Q: What does PBEsol give for a neutral missing Au atom in ZrRhPdAu in Pmmm (32-atom cell, from the pure elements)?
A: The defect formation energy is 1.95 eV.

Task: estimate the PBEsol result for a neutral O vacancy (6-fold site) in Sr2CoReO6 in I4/m (30-atom cell, from the pure elements) (remark: doubtful).
Answer: defect formation energy 4.46 eV

Q: What does r2SCAN give for a neutral missing Ir atom in TaRu3IrCo3 in P-4m2 (32-atom cell, from the pure elements)?
A: The defect formation energy is 2.67 eV.

Task: estimate the r²SCAN+rVV10 result for a neutral Ag vacancy in K2NaAg3C6N6 in P-31m (36-atom cell, from the pure elements).
Answer: defect formation energy 2.32 eV

Q: What does r²SCAN+rVV10 give for a neutral H interstitial in K2HN3C3O3 in Cmcm (24-atom cell, from the pure elements) (remark: doubtful: it includes the strain energy of another functional's geometry)?
A: The defect formation energy is 1.86 eV.

Task: estimate the PET-MAD-S 1.6 (machine-learned potential) result for a neutral missing F atom in K2AgCuF6 in I4/mmm (30-atom cell, from the pure elements).
Answer: defect formation energy 2.73 eV

Task: estimate the PET-OMat-S+D3(BJ) (machine-learned potential) result for a neutral missing Ba atom in Cs2BaThS4 in P2/m (32-atom cell, from the pure elements).
Answer: defect formation energy 7.31 eV

Q: What does HSE06 give for a neutral Cu-on-Ga antisite in LaCuZnGa2 in I-4m2 (25-atom cell, from the pure elements) (remark: doubtful: it includes the strain energy of another functional's geometry)?
A: The defect formation energy is 1.10 eV.

Q: What does r2SCAN give for a neutral O vacancy (next to 1 Cd, 1 Mg and 2 Sn) in Mg3CdSn2O8 in C2/m (28-atom cell, from the pure elements)?
A: The defect formation energy is 4.76 eV.

Task: estimate the SOGGA result for a neutral Cl vacancy (next to 1 Fr and 5 Tl) in FrTl2Cl3 in I4/mmm (30-atom cell, from the pure elements).
Answer: defect formation energy 3.14 eV

Q: What does MACE-MPA-0 (machine-learned potential) give for a neutral missing Mg atom in K2MgCl2I2 in I4/mmm (35-atom cell, from the pure elements)?
A: The defect formation energy is 3.62 eV.

Task: estimate the LDA result for a neutral missing N atom (next to 5 Mo and 1 V) in Ti2VMo5N4 in Pmm2 (24-atom cell, from the pure elements) (remark: doubtful: it includes the strain energy of another functional's geometry).
Answer: defect formation energy 2.63 eV

Task: estimate the r²SCAN+SOC result for a neutral missing Zn atom in SrZn2Al6 in P4/mmm (36-atom cell, from the pure elements).
Answer: defect formation energy 0.79 eV

Q: What does r2SCAN give for a neutral Y-on-In antisite (site 2 of 3) in Y6In5Ga in C2/m (36-atom cell, from the pure elements)?
A: The defect formation energy is 0.97 eV.

Task: estimate the HSE06 result for a neutral K-on-Cs antisite defect in CsKPdH2 in I4mm (25-atom cell, from the pure elements).
Answer: defect formation energy -0.09 eV

Q: What does MACE-MPA-0 (machine-learned potential) give for a neutral Ge-on-In antisite defect in Zr4InGeN2 in P-6m2 (32-atom cell, from the pure elements)?
A: The defect formation energy is 0.04 eV.